Simulation summary

Calculations on Gd_Zr at the 180° domain wall on (100) in polar orthorhombic ZrO₂ (space group Pca2_1) (with the tetragonal pattern kept and the polar layers in register, charge -1, defect at (0, 0, 0) of the non-polar parent's cell, one defect per 51 Å² of wall) with r2SCAN+rVV10 yield a shortest Gd bond length at the most stable site at the domain wall of 2.19 angstrom, a Bader atomic charge of Gd in the minimum-energy configuration at the domain wall of 2.21 e, a shortest gadolinium bond in the energetically preferred domain of 2.17 angstrom and a Bader charge of Gd in its preferred domain of 2.20 e.